Computed values

According to PW6B95-D3(BJ)//ωB97X-D3(BJ), the reactant complex of the gas-phase ligand exchange Ni(tmeda)Cl2 + SiH(CH3)3 → NiH(tmeda)Cl + SiCl(CH3)3 (triplet; tmeda: tetramethylethylenediamine) (remark: not checked against measurements) has an enthalpy at 298 K relative to the separated reactants of -31.8 kJ/mol.

At the HSE level, a vanadium interstitial next to a substitutional Au impurity in diamond cubic Si (net spin 1 μB at charge +1 and 2 μB at charge 0) (remark: may be a broken-symmetry spin state; other motions may carry the capture; such barriers missed their lab check, and real ones can be far lower) shows a Marcus capture barrier (electron capture at charge +1) of 1.96 eV.